Simulation summary

## Mg2AgInSe4 (I-42m)
PET-OMat-S+D3(BJ) (machine-learned potential) results
formation energy: -0.8 eV per atom

## AlCaInMg5 (C2/c)
r2SCAN meta-GGA results
highest zone-centre vibration of the computed cell: 285.9 cm⁻¹